Calculated properties

Within DFT-LDA, V_Si× (site 13 of 13) in Si13 Sn3 [Cm] (48-atom simulation cell) is found to have a calculated gap between filled and empty levels of 0.000 eV. A neutral Ti vacancy (11-fold site) in Ti6CoSe2 [P31m] (27-atom cell, from the pure elements) was studied in HSE06 hybrid DFT (remark: doubtful: it includes the strain energy of another functional's geometry), where its formation energy equals 1.95 eV.